Computed values

r2SCAN+rVV10 predicts that non-crystalline SiO2-Li2O-Al2O3-SrO (14.8 mol% SrO, 14.2 mol% Li2O and 9.3 mol% Al2O3, balance SiO2) (remark: a learned potential made the glass; this method failed its lab check; its conductivities tend to be low) has a Allen-Feldman thermal conductivity (100 K) of 0.430 W/(m K), a Allen-Feldman thermal conductivity (150 K) of 0.604 W/(m K), a Allen-Feldman thermal conductivity (200 K) of 0.728 W/(m K), a Allen-Feldman thermal conductivity (250 K) of 0.817 W/(m K), a Allen-Feldman thermal conductivity (400 K) of 0.969 W/(m K) and a Allen-Feldman thermal conductivity (500 K) of 1.02 W/(m K). r2SCAN+rVV10 predicts that non-crystalline C0.58H0.28Si0.14 (1.901 g/cm3) (remark: a learned potential made the glass; this method failed its lab check; its conductivities tend to be low) has a Allen-Feldman thermal conductivity (100 K) of 0.372 W/(m K), a Allen-Feldman thermal conductivity (150 K) of 0.563 W/(m K), a Allen-Feldman thermal conductivity (200 K) of 0.712 W/(m K), a Allen-Feldman thermal conductivity (250 K) of 0.826 W/(m K), a Allen-Feldman thermal conductivity (400 K) of 1.03 W/(m K) and a Allen-Feldman thermal conductivity (500 K) of 1.11 W/(m K). r2SCAN+rVV10 gives non-crystalline Se44Ge39Si17 (remark: a learned potential made the glass; this method failed its lab check; its conductivities tend to be low) a Allen-Feldman thermal conductivity (600 K) of 0.206 W/(m K). r2SCAN+rVV10 gives amorphous Hf76La14Al10 oxide (remark: a learned potential made the glass; this method failed its lab check; its conductivities tend to be low) a Allen-Feldman thermal conductivity (600 K) of 0.947 W/(m K). r2SCAN+rVV10 gives non-crystalline Si0.39C0.25N0.36 (3.017 g/cm3) (remark: a learned potential made the glass; this method failed its lab check; its conductivities tend to be low) a Allen-Feldman thermal conductivity (600 K) of 1.81 W/(m K). r2SCAN+rVV10 predicts that non-crystalline Zn0.5In0.29Ga0.21O1.25 (remark: a learned potential made the glass; this method failed its lab check; its conductivities tend to be low) has a Allen-Feldman thermal conductivity (600 K) of 0.861 W/(m K). r2SCAN+rVV10 gives non-crystalline HfO2-BaO-Al2O3 (34.8 mol% BaO and 8.7 mol% Al2O3, balance HfO2) (remark: a learned potential made the glass; this method failed its lab check; its conductivities tend to be low) a Allen-Feldman thermal conductivity (600 K) of 0.659 W/(m K). r2SCAN+rVV10 gives non-crystalline PbO-ZnO-La2O3-TeO2 (30.5 mol% PbO, 17.9 mol% ZnO and 5.3 mol% La2O3, balance TeO2) (remark: a learned potential made the glass; this method failed its lab check; its conductivities tend to be low) a Allen-Feldman thermal conductivity (100 K) of 0.264 W/(m K), a Allen-Feldman thermal conductivity (150 K) of 0.324 W/(m K), a Allen-Feldman thermal conductivity (200 K) of 0.363 W/(m K), a Allen-Feldman thermal conductivity (250 K) of 0.390 W/(m K), a Allen-Feldman thermal conductivity (400 K) of 0.433 W/(m K) and a Allen-Feldman thermal conductivity (500 K) of 0.447 W/(m K). r2SCAN+rVV10 predicts that non-crystalline SiO2-MgO-La2O3 (27.1 mol% MgO and 4.2 mol% La2O3, balance SiO2) (remark: a learned potential made the glass; this method failed its lab check; its conductivities tend to be low) has a Allen-Feldman thermal conductivity (100 K) of 0.422 W/(m K), a Allen-Feldman thermal conductivity (150 K) of 0.595 W/(m K), a Allen-Feldman thermal conductivity (200 K) of 0.716 W/(m K), a Allen-Feldman thermal conductivity (250 K) of 0.802 W/(m K), a Allen-Feldman thermal conductivity (400 K) of 0.950 W/(m K) and a Allen-Feldman thermal conductivity (500 K) of 1.00 W/(m K). r2SCAN+rVV10 predicts that amorphous Zr58La25Hf17 oxide (remark: a learned potential made the glass; this method failed its lab check; its conductivities tend to be low) has a Allen-Feldman thermal conductivity (600 K) of 0.985 W/(m K). r2SCAN+rVV10 gives non-crystalline Al0.67Y0.33O1.5 (remark: a learned potential made the glass; this method failed its lab check; its conductivities tend to be low) a Allen-Feldman thermal conductivity (600 K) of 1.27 W/(m K). r2SCAN+rVV10 predicts that non-crystalline Se85Si15 (remark: a learned potential made the glass; this method failed its lab check; its conductivities tend to be low) has a Allen-Feldman thermal conductivity (100 K) of 0.113 W/(m K), a Allen-Feldman thermal conductivity (150 K) of 0.119 W/(m K), a Allen-Feldman thermal conductivity (200 K) of 0.122 W/(m K), a Allen-Feldman thermal conductivity (250 K) of 0.124 W/(m K), a Allen-Feldman thermal conductivity (400 K) of 0.126 W/(m K) and a Allen-Feldman thermal conductivity (500 K) of 0.127 W/(m K).